Calculated properties

With LAK on r2SCAN geometries, we obtain for the 24 Zn atoms in amorphous InGaZnO4 (cooled at 270 K/ps) (defect-free, quenched sample 8) (remark: such values missed their lab check; a learned potential made the glass) a mean size of the quadrupole coupling C_Q of ⁶⁷Zn (over all) of 26.7 MHz, a mean size of the quadrupole coupling C_Q of ⁶⁷Zn (over the 19 bonded to 4 O) of 26.8 MHz and a mean size of the quadrupole coupling C_Q of ⁶⁷Zn (over the 4 bonded to 5 O) of 21.2 MHz.
Calculations on the 54 Zn atoms in amorphous In-Zn oxide (In:Zn = 1:3) (defect-free, quenched sample 3) with r2SCAN with semicore states (remark: such values missed their lab check; a learned potential made the glass) yield a mean size of the quadrupole coupling C_Q of ⁶⁷Zn (over all) of 21.8 MHz, a mean size of the quadrupole coupling C_Q of ⁶⁷Zn (over the 41 bonded to 4 O) of 21.9 MHz and a mean size of the quadrupole coupling C_Q of ⁶⁷Zn (over the 11 bonded to 5 O) of 16.2 MHz.